Calculated properties

Crystal & Space group & Case & Method & Remark & Electron affinity χ [eV] & experiment \\
\hline
zinc-blende cadmium telluride(110) & F-43m & film thickness 13.8 Å & DFT (PBEsol) & - & 4.05 & CdTe (zinc blende, F-43m): electron affinity 4.28 eV (300 K) \\
SnGeS2Se2 & - & 2D sheet & DFT (PBE) & doubtful & 5.41 & - \\
α-tungsten trioxide(100) & P4/ncc & film thickness 10.5 Å & r2SCAN meta-GGA & - & 7.13 & WO3 (P21/c): electron affinity 6.4 eV \\
ZrO2 & P42/nmc & (100) surface, 5.4 Å film & DFT (PBEsol) & - & 2.38 & ZrO2 (phase not stated): electron affinity 2.5 eV \\
tetragonal germanium dioxide(100) & - & film thickness 4.4 Å & HSE06@PBE & - & 5.56 & - \\
aluminum sulfide(10-11) & R-3c & film thickness 5.0 Å & r²SCAN+D4 & - & 4.11 & - \\
PtSnS4 & P2/m & 2D sheet, 1L & HSE06@PBE & - & 4.64 & - \\
3C-SiC & F-43m & (110) surface, 10.8 Å film, hydrogen-capped & HSE06@PBE & - & 2.95 & - \\